DFT results

When SiH4 adsorbed on bare TiN(100) (coverage 0.86 per nm², intact) is calculated with RPBE, the minimum Si-N distance between adsorbate Si and surface N is 1.78 angstrom.